DFT results

Within LAK on r2SCAN geometries, an O atom (bonded to 1 In and 2 Zn at 1.91 to 2.14 Å) in amorphous InZnO_x (In/Zn = 2/1) (defect-free, quenched sample 3) (remark: such values missed their lab check; a learned potential made the glass) is found to have an oxygen-17 quadrupolar coupling C_Q of 2.22 MHz.